AMSET without the carriers' screening of phonons (r²SCAN's bands fitted to HSE06's, with spin-orbit coupling) predicts that Y₆WO₁₂ (space group R-3, rhombohedral) has a μn at 900 K from AMSET of 0.0 cm²/(V s), a peak n-type thermoelectric power factor S²σ at 900 K from AMSET of 0.2 μW/(cm K²), a S (AMSET, ne = 10¹⁹ cm⁻³, T = 900 K) of -618 μV/K, a zT_max (n-type, 900 K, assumed κ_lat) of 0.02, a second-best-axis μn at 900 K computed with AMSET of 0.0 cm²/(V s) and a 1/τ_POP (electrons, pure crystal, 900 K) of 311.4 per ps.
AMSET without the carriers' screening of phonons (r²SCAN's bands fitted to HSE06's, with spin-orbit coupling) gives ScInS₃ (space group Cmc2₁, orthorhombic) a μn at 900 K from AMSET of 3 cm²/(V s), a peak n-type thermoelectric power factor S²σ at 900 K from AMSET of 10.1 μW/(cm K²), a S (AMSET, ne = 10¹⁹ cm⁻³, T = 900 K) of -541 μV/K, a zT_max (n-type, 900 K, assumed κ_lat) of 0.71, a second-best-axis μn at 900 K computed with AMSET of 5 cm²/(V s) and a 1/τ_POP (electrons, pure crystal, 900 K) of 432.1 per ps.
AMSET without the carriers' screening of phonons (r²SCAN's bands fitted to HSE06's, with spin-orbit coupling) gives Li2BaSiTe4 (space group I-42m) a μn at 900 K from AMSET of 18 cm²/(V s), a peak n-type thermoelectric power factor S²σ at 900 K from AMSET of 4.6 μW/(cm K²), a S (AMSET, ne = 10¹⁹ cm⁻³, T = 900 K) of -312 μV/K, a zT_max (n-type, 900 K, assumed κ_lat) of 0.32, a second-best-axis μn at 900 K computed with AMSET of 16 cm²/(V s) and a 1/τ_POP (electrons, pure crystal, 900 K) of 258.6 per ps.
AMSET, without screening, in r²SCAN with spin-orbit coupling gives LaCoN₃ (space group C2/m, monoclinic) (temperature: 900, carriers: electrons, doping: 19) a μn at 900 K from AMSET of 1 cm²/(V s), a S (AMSET, ne = 10¹⁹ cm⁻³, T = 900 K) of -618 μV/K and a peak n-type thermoelectric power factor S²σ at 900 K from AMSET of 7.4 μW/(cm K²).
AMSET without the carriers' screening of phonons (r²SCAN's bands fitted to HSE06's, with spin-orbit coupling) gives Sc₄C₃ (space group I-43d, cubic) (temperature: 900, bands: hse06, carriers: electrons, doping: 19) a μn at 900 K from AMSET of 9 cm²/(V s), a second-best-axis μn at 900 K computed with AMSET of 9 cm²/(V s), a POP share of the total electron scattering rate at 900 K (pure crystal) of 92 %, a 1/τ_POP (electrons, pure crystal, 900 K) of 154.1 per ps, an AMSET carrier mobility at an n-type doping level of 10¹⁹ cm⁻³ and T = 900 K of 9 cm²/(V s) and an electrical conductivity at an electron concentration of 10¹⁹ cm⁻³ and 900 K (AMSET) of 15 S/cm.
AMSET without the carriers' screening of phonons (r²SCAN's bands fitted to HSE06's, with spin-orbit coupling) gives InGa₂N₃ (space group Cmc2₁, orthorhombic) a μn at 900 K from AMSET of 94 cm²/(V s), a peak n-type thermoelectric power factor S²σ at 900 K from AMSET of 5.3 μW/(cm K²), a S (AMSET, ne = 10¹⁹ cm⁻³, T = 900 K) of -204 μV/K, a zT_max (n-type, 900 K, assumed κ_lat) of 0.35, a second-best-axis μn at 900 K computed with AMSET of 92 cm²/(V s) and a 1/τ_POP (electrons, pure crystal, 900 K) of 93.2 per ps.
AMSET without the carriers' screening of phonons (r²SCAN's bands fitted to HSE06's, with spin-orbit coupling) gives Mg4CdSe5 (space group P3m1) a μn at 900 K from AMSET of 23 cm²/(V s), a peak n-type thermoelectric power factor S²σ at 900 K from AMSET of 2.0 μW/(cm K²), a S (AMSET, ne = 10¹⁹ cm⁻³, T = 900 K) of -232 μV/K, a zT_max (n-type, 900 K, assumed κ_lat) of 0.16, a second-best-axis μn at 900 K computed with AMSET of 34 cm²/(V s) and a 1/τ_POP (electrons, pure crystal, 900 K) of 228.8 per ps.
AMSET without the carriers' screening of phonons (r²SCAN's bands fitted to HSE06's, with spin-orbit coupling) gives Ag2InAlSe2S2 (space group C2) a μn at 900 K from AMSET of 52 cm²/(V s), a peak n-type thermoelectric power factor S²σ at 900 K from AMSET of 4.8 μW/(cm K²), a S (AMSET, ne = 10¹⁹ cm⁻³, T = 900 K) of -234 μV/K, a zT_max (n-type, 900 K, assumed κ_lat) of 0.34, a second-best-axis μn at 900 K computed with AMSET of 53 cm²/(V s) and a 1/τ_POP (electrons, pure crystal, 900 K) of 144.5 per ps.
AMSET without the carriers' screening of phonons (r²SCAN's bands fitted to HSE06's, with spin-orbit coupling) predicts that U₂V₂O₁₁ (space group P2₁/c, monoclinic) has a μn at 900 K from AMSET of 0.0 cm²/(V s), a peak n-type thermoelectric power factor S²σ at 900 K from AMSET of 0.6 μW/(cm K²), a S (AMSET, ne = 10¹⁹ cm⁻³, T = 900 K) of -587 μV/K, a zT_max (n-type, 900 K, assumed κ_lat) of 0.05, a second-best-axis μn at 900 K computed with AMSET of 0.0 cm²/(V s) and a 1/τ_POP (electrons, pure crystal, 900 K) of 920.1 per ps.
AMSET without the carriers' screening of phonons (r²SCAN's bands fitted to HSE06's, with spin-orbit coupling) predicts that ordered Ba₀.₇₅Sr₀.₂₅MoO₄ (space group P-4, tetragonal) (temperature: 900, bands: hse06, carriers: electrons, doping: 19) has a μn at 900 K from AMSET of 0.0 cm²/(V s), a second-best-axis μn at 900 K computed with AMSET of 0.0 cm²/(V s), a POP share of the total electron scattering rate at 900 K (pure crystal) of 98 %, a 1/τ_POP (electrons, pure crystal, 900 K) of 2110.1 per ps, an AMSET carrier mobility at an n-type doping level of 10¹⁹ cm⁻³ and T = 900 K of 0.0 cm²/(V s) and an electrical conductivity at an electron concentration of 10¹⁹ cm⁻³ and 900 K (AMSET) of 0.00 S/cm.
AMSET, without screening, in r²SCAN with spin-orbit coupling gives ordered MgSn₀.₅Si₀.₅P₂ (space group I-4, tetragonal) (temperature: 900, carriers: electrons, doping: 19) a μn at 900 K from AMSET of 23 cm²/(V s) and a S (AMSET, ne = 10¹⁹ cm⁻³, T = 900 K) of -449 μV/K.
AMSET without the carriers' screening of phonons (r²SCAN's bands fitted to HSE06's, with spin-orbit coupling) gives In₂Ga₄O₉ (space group C2/m, monoclinic) (temperature: 900, bands: hse06, carriers: electrons, doping: 19) a μn at 900 K from AMSET of 20 cm²/(V s), a second-best-axis μn at 900 K computed with AMSET of 20 cm²/(V s), a POP share of the total electron scattering rate at 900 K (pure crystal) of 99 %, a 1/τ_POP (electrons, pure crystal, 900 K) of 312.9 per ps, an AMSET carrier mobility at an n-type doping level of 10¹⁹ cm⁻³ and T = 900 K of 17 cm²/(V s) and an electrical conductivity at an electron concentration of 10¹⁹ cm⁻³ and 900 K (AMSET) of 28 S/cm.
AMSET without the carriers' screening of phonons (r²SCAN's bands fitted to HSE06's, with spin-orbit coupling) gives ordered BeTe₀.₇₅Se₀.₂₅ (space group I-42m, tetragonal) (temperature: 900, bands: hse06, carriers: electrons, doping: 19) a μn at 900 K from AMSET of 62 cm²/(V s), a second-best-axis μn at 900 K computed with AMSET of 62 cm²/(V s), a POP share of the total electron scattering rate at 900 K (pure crystal) of 88 %, a 1/τ_POP (electrons, pure crystal, 900 K) of 63.4 per ps, an AMSET carrier mobility at an n-type doping level of 10¹⁹ cm⁻³ and T = 900 K of 44 cm²/(V s) and an electrical conductivity at an electron concentration of 10¹⁹ cm⁻³ and 900 K (AMSET) of 71 S/cm.
AMSET without the carriers' screening of phonons (r²SCAN's bands fitted to HSE06's, with spin-orbit coupling) gives Na2CdSnS4 (space group I-4) a μn at 900 K from AMSET of 12 cm²/(V s), a peak n-type thermoelectric power factor S²σ at 900 K from AMSET of 2.4 μW/(cm K²), a S (AMSET, ne = 10¹⁹ cm⁻³, T = 900 K) of -297 μV/K, a zT_max (n-type, 900 K, assumed κ_lat) of 0.19, a second-best-axis μn at 900 K computed with AMSET of 12 cm²/(V s) and a 1/τ_POP (electrons, pure crystal, 900 K) of 357.5 per ps.
AMSET without the carriers' screening of phonons (r²SCAN's bands fitted to HSE06's, with spin-orbit coupling) gives ordered InSe₀.₇₅S₀.₂₅ (space group P6₃mc, hexagonal) a μn at 900 K from AMSET of 77 cm²/(V s), a peak n-type thermoelectric power factor S²σ at 900 K from AMSET of 4.4 μW/(cm K²), a S (AMSET, ne = 10¹⁹ cm⁻³, T = 900 K) of -213 μV/K, a zT_max (n-type, 900 K, assumed κ_lat) of 0.33, a second-best-axis μn at 900 K computed with AMSET of 77 cm²/(V s) and a 1/τ_POP (electrons, pure crystal, 900 K) of 104.7 per ps.
AMSET without the carriers' screening of phonons (r²SCAN's bands fitted to HSE06's, with spin-orbit coupling) gives Rb₂CrO₄ (space group Pnma, orthorhombic) a μn at 900 K from AMSET of 0.0 cm²/(V s), a peak n-type thermoelectric power factor S²σ at 900 K from AMSET of 0.1 μW/(cm K²), a S (AMSET, ne = 10¹⁹ cm⁻³, T = 900 K) of -627 μV/K, a zT_max (n-type, 900 K, assumed κ_lat) of 0.01, a second-best-axis μn at 900 K computed with AMSET of 0.0 cm²/(V s) and a 1/τ_POP (electrons, pure crystal, 900 K) of 4535.5 per ps.
AMSET without the carriers' screening of phonons (r²SCAN's bands fitted to HSE06's, with spin-orbit coupling) gives AgZn2InS4 (space group I-42m) a μn at 900 K from AMSET of 54 cm²/(V s), a peak n-type thermoelectric power factor S²σ at 900 K from AMSET of 4.7 μW/(cm K²), a S (AMSET, ne = 10¹⁹ cm⁻³, T = 900 K) of -233 μV/K, a zT_max (n-type, 900 K, assumed κ_lat) of 0.33, a second-best-axis μn at 900 K computed with AMSET of 53 cm²/(V s) and a 1/τ_POP (electrons, pure crystal, 900 K) of 138.7 per ps.
AMSET without the carriers' screening of phonons (r²SCAN's bands fitted to HSE06's, with spin-orbit coupling) gives Ruddlesden-Popper Ba₂ZrO₄ (space group I4/mmm, tetragonal) a μn at 900 K from AMSET of 4 cm²/(V s), a peak n-type thermoelectric power factor S²σ at 900 K from AMSET of 3.5 μW/(cm K²), a S (AMSET, ne = 10¹⁹ cm⁻³, T = 900 K) of -408 μV/K, a zT_max (n-type, 900 K, assumed κ_lat) of 0.25, a second-best-axis μn at 900 K computed with AMSET of 6 cm²/(V s) and a 1/τ_POP (electrons, pure crystal, 900 K) of 748.0 per ps.
AMSET without the carriers' screening of phonons (r²SCAN's bands fitted to HSE06's, with spin-orbit coupling) predicts that BiSb₃S₆ (space group P2₁/m, monoclinic) has a μn at 900 K from AMSET of 6 cm²/(V s), a peak n-type thermoelectric power factor S²σ at 900 K from AMSET of 2.9 μW/(cm K²), a S (AMSET, ne = 10¹⁹ cm⁻³, T = 900 K) of -365 μV/K, a zT_max (n-type, 900 K, assumed κ_lat) of 0.23, a second-best-axis μn at 900 K computed with AMSET of 5 cm²/(V s) and a 1/τ_POP (electrons, pure crystal, 900 K) of 409.2 per ps.
AMSET without the carriers' screening of phonons (r²SCAN's bands fitted to HSE06's, with spin-orbit coupling) predicts that ScVO₂(TeO₃)₂ (space group P2₁/c, monoclinic) has a μn at 900 K from AMSET of 0.0 cm²/(V s), a peak n-type thermoelectric power factor S²σ at 900 K from AMSET of 0.1 μW/(cm K²), a S (AMSET, ne = 10¹⁹ cm⁻³, T = 900 K) of -577 μV/K, a zT_max (n-type, 900 K, assumed κ_lat) of 0.01, a second-best-axis μn at 900 K computed with AMSET of 0.0 cm²/(V s) and a 1/τ_POP (electrons, pure crystal, 900 K) of 1722.0 per ps.
AMSET without the carriers' screening of phonons (r²SCAN's bands fitted to HSE06's, with spin-orbit coupling) predicts that defect chalcopyrite CdGa₂S₄ (space group I-4, tetragonal) has a μn at 900 K from AMSET of 31 cm²/(V s), a peak n-type thermoelectric power factor S²σ at 900 K from AMSET of 3.9 μW/(cm K²), a S (AMSET, ne = 10¹⁹ cm⁻³, T = 900 K) of -258 μV/K, a zT_max (n-type, 900 K, assumed κ_lat) of 0.28, a second-best-axis μn at 900 K computed with AMSET of 32 cm²/(V s) and a 1/τ_POP (electrons, pure crystal, 900 K) of 200.0 per ps.
AMSET without the carriers' screening of phonons (r²SCAN's bands fitted to HSE06's, with spin-orbit coupling) predicts that Ca₂Bi₂Se₅ (space group P-3m1, trigonal) has a μn at 900 K from AMSET of 6 cm²/(V s), a peak n-type thermoelectric power factor S²σ at 900 K from AMSET of 4.6 μW/(cm K²), a S (AMSET, ne = 10¹⁹ cm⁻³, T = 900 K) of -405 μV/K, a zT_max (n-type, 900 K, assumed κ_lat) of 0.33, a second-best-axis μn at 900 K computed with AMSET of 9 cm²/(V s) and a 1/τ_POP (electrons, pure crystal, 900 K) of 336.0 per ps.
AMSET without the carriers' screening of phonons (r²SCAN's bands fitted to HSE06's, with spin-orbit coupling) gives GaO (space group Imm2, orthorhombic) a μn at 900 K from AMSET of 22 cm²/(V s), a peak n-type thermoelectric power factor S²σ at 900 K from AMSET of 3.3 μW/(cm K²), a S (AMSET, ne = 10¹⁹ cm⁻³, T = 900 K) of -270 μV/K, a zT_max (n-type, 900 K, assumed κ_lat) of 0.24, a second-best-axis μn at 900 K computed with AMSET of 19 cm²/(V s) and a 1/τ_POP (electrons, pure crystal, 900 K) of 243.1 per ps.
AMSET without the carriers' screening of phonons (r²SCAN's bands fitted to HSE06's, with spin-orbit coupling) predicts that ordered Cd₀.₈Zn₀.₂Se (space group I-4, tetragonal) (temperature: 900, bands: hse06, carriers: electrons, doping: 19) has a μn at 900 K from AMSET of 97 cm²/(V s), a second-best-axis μn at 900 K computed with AMSET of 96 cm²/(V s), a POP share of the total electron scattering rate at 900 K (pure crystal) of 96 %, a 1/τ_POP (electrons, pure crystal, 900 K) of 122.4 per ps, an AMSET carrier mobility at an n-type doping level of 10¹⁹ cm⁻³ and T = 900 K of 80 cm²/(V s) and an electrical conductivity at an electron concentration of 10¹⁹ cm⁻³ and 900 K (AMSET) of 129 S/cm.